DFT results

Calculations on Ag3POS3 [Cm] with mBEEF yield a hole eff. mass (directional harmonic avg.) of 0.783 m_e. Calculations on FeNi3 [I4/mmm] with GGA-PBEsol yield an isotropic aggregate VP of 6.367 km s⁻¹, a polycrystalline transverse sound velocity of 3.445 km s⁻¹ and a Debye temperature from elastic constants of 521.1 K. Experimentally, FeNi3 (phase not stated) has a Debye temperature of 400 K (calorimetric, approximate value, specific heat). Calculations on YbCsO2 [R-3m] with r²SCAN yield a volume of 17.7 A^3/atom. With vdW-DF2, we obtain for CoNi2 [C2/m] (-3% uniaxial strain along [010]) a calculated electronic band gap of 0.00 eV. Calculations on GeAsSe [Pnna] with BLYP+D3(BJ) yield a calculated electronic band gap of 1.58 eV. With HSE, we obtain for ZnRuY2C [P4/mmm] (+2% biaxial strain in the (100) plane) a DOS within ~0.2 eV of EF of 0.223 states/eV per atom, an energy difference ΔE with respect to the unstrained lattice of 15.81 meV atom⁻¹ and a half-trace of the in-plane stress tensor (compression negative) of 6.401 GPa. With GGA-PBEsol, we obtain for GaCuPdBa [R3m] a volume of 22.6 A^3/atom. With rVV10, we obtain for C4H5ClN2O4 [P21/c] (at 1.5 GPa) a calculated electronic band gap of 3.01 eV. With HSE06+D3, we obtain for Sc2CdS4 [R-3m] a density of 3.683 g cm⁻³, a mean distance to the closest neighbouring atom of 2.568 Å, an a of 3.756 Å, a lattice parameter c of 36.60 Å and an average nearest-neighbor distance at the 6-coordinate Sc site of 2.611 Å. Calculations on Y4Ge3 [I-43d] (at 1.5 GPa) with GGA-PBEsol yield a DOS within ~0.4 eV of EF of 0.432 states/eV per atom. With r²SCAN, we obtain for Rb2AgCoCl6 [P-3m1] a volume of 27.3 A^3/atom. With HSE, we obtain for CrV10 [C2/m] (remark: doubtful: it relaxed to a cell whose proportions differ from the given one's by over 8%) a DOS within ~0.4 eV of EF of 0.923 states/eV per atom.